Computed values

| compound | case | theory | remark | result |
|---|---|---|---|---|
| SiMe3Cl adsorbed on AlN(0001), with OH on three in four of the top Al atoms and H2O on the rest | intact molecule, surface coverage 1.00 nm^-2 | r2SCAN+rVV10 | the slab has an unscreened polarization field; the surface is metastable, as it has a lower form | smallest H-acceptor separation among surface-donated O-H···Cl hydrogen bonds 2.47 Å; largest Si-Cl bond length change, adsorbed minus free molecule 0.020 Å |
| Ta(NtBu)(NEt2)3 adsorbed on Si0.5Ge0.5(100), with OH on each dimer's Si and H on its Ge, on alternate sides of the row | intact molecule, surface coverage 0.41 nm^-2 | r2SCAN+rVV10 | one random arrangement of the alloy | smallest H-acceptor separation among surface-donated O-H···N hydrogen bonds 1.64 Å; largest Ta-N bond length change, adsorbed minus free molecule 0.074 Å; largest C-N bond length change, adsorbed minus free molecule 0.016 Å |